First-principles data

Measurements on TlI (Cmcm) find an electron affinity of 3 eV. Within revPBE, the (001) surface of TlI (Fm-3m) (7.1 Å film) is found to have a CBM depth below vacuum of 2.50 eV.